## rhombohedral Cu2O3 (R-3c)
r²SCAN+U results
volume: 9 Å³ per atom

## triclinic Sr3Al3N5 (P-1)
diffusion Monte Carlo on cohesion (with LDA's fixed nodes, against r²SCAN) results
correction by diffusion Monte Carlo to the cohesive energy: -0.07 eV per atom

## tetragonal BaBe2N2 (I4/mcm)
HSE results
calculated least direct gap: 2.38 eV
calculated band gap with spin-orbit coupling: 2.32 eV

## tetragonal Ba4Bi2O (I4/mmm)
r²SCAN+rVV10 results
shear modulus: 22 GPa
Young's modulus: 55 GPa

## β-BiFeO3
r²SCAN+U results
density: 8.64 g/cm³
energy above competing phases: 23 meV/atom
measured: BiFeO3 (R3c): density 8.31 g/cm³ (polycrystal, pycnometer)

## monoclinic PbPr2Ge2S8 (Cc)
r²SCAN results
density: 4.57 g/cm³
energy above competing phases: -9 meV/atom
measured: PbPr2Ge2S8 (trigonal, R-3c): density 4.721 g/cm³ (calculated from X-ray cell)

## tetragonal Mo2MnB2(210) surface (P4/mbm)
r²SCAN results
surface energy: 3.2 J/m²

## CePtSb (F-43m)
r²SCAN results
bulk modulus: 94 GPa

## tetragonal CuAlGeSe4 (I-4)
r²SCAN+rVV10 results
energy of formation: -0.6 eV per atom

## W3O8 (Cmmm)
r²SCAN results
remark: the magnetic order is undecided
largest atomic moment: 0.42 μB
magnetisation: 0.10 T
size of the spin polarisation at Fermi level: 35 %
lead of parallel spins over the best other order: -1 meV per magnetic atom

## zinc-blende BeSe (F-43m)
diffusion Monte Carlo on cohesion (with LDA's fixed nodes) results
cohesive energy by diffusion Monte Carlo: 3.98 eV per atom
measured: cohesive energy 725 kJ/mol (heats of formation)

## triclinic Ga4Al2O9 (P-1)
r²SCAN results
net moment: 0.0 μB per atom

## cubic ordered MgTe0.25S0.75 (Pm-3m)
HSE results
calculated band gap: 2.7 eV

## hexagonal Ti2Mn3Si(11-22) surface (P6_3/mmc)
r²SCAN results
surface energy: 2.2 J/m²

## Ni2AlO4 (Fd-3m)
r²SCAN results
calculated band gap: 0.0 eV

## orthorhombic Sr3Zr2O7 (Ccce)
DD-r²SCANH with spin-orbit coupling results
calculated band gap: 6.6 eV

## LiInSi2O6 (C2/c)
HSE results
calculated band gap: 5.8 eV

## orthorhombic ZnW2O6 (Pmn2_1)
r²SCAN+U results
shear modulus: 74 GPa
Young's modulus: 191 GPa

## CoRh2Se4 (C2/m)
r²SCAN results
volume: 19 Å³ per atom

## Ca5TeS4 (I4/mmm)
r²SCAN results
shear modulus: 38 GPa
Young's modulus: 91 GPa

## ThTe2Br2 (C2/m)
r²SCAN+rVV10 results
net moment: 0.0 μB per atom

## BaSnTeO6 (P312)
AFQMC on cohesion (against r²SCAN) results
correction by AFQMC to the cohesive energy: -0.04 eV per atom

## orthorhombic ScTcGa(110) surface (Imma)
r²SCAN results
surface energy: 1.9 J/m²

## orthorhombic Mg11Mn2O13 (Immm)
r²SCAN+U results
largest atomic moment: 4.15 μB
magnetisation: 0.00 T
lead of parallel spins over the best other order: -51 meV per magnetic atom

## rhombohedral Mn4Co3(02-21) surface (R-3)
r²SCAN results
surface energy: 2.5 J/m²

## rhombohedral Th3AsN3(01-15) surface (R3m)
r²SCAN results
surface energy: 0.9 J/m²

## Al2CS (R-3m)
derived from diffusion Monte Carlo on cohesion (with LDA's fixed nodes) and from the RPA on formation and cohesion (on r²SCAN's orbitals) results
shortfall of the RPA's cohesive energy: 0.27 eV per atom

## hexagonal FeInO3
spin-polarised G₀W₀@HSE06 results
margin from the conduction edge up to the lowest empty d level by G0W0 from HSE06: 0.00 eV

## cubic KMgBO3 (P2_13)
diffusion Monte Carlo on cohesion (with LDA's fixed nodes) results
cohesive energy by diffusion Monte Carlo: 5.47 eV per atom

## Sc4GaTe3 (P2/c)
r²SCAN results
shear modulus: 39 GPa
Young's modulus: 97 GPa

## trigonal Cs2MoF6 (P-3m1)
r²SCAN+U results
density: 4.61 g/cm³
energy above competing phases: -61 meV/atom

## tetragonal Cs3IrO4 (I4/mmm)
r²SCAN results
energy of formation: -1.4 eV per atom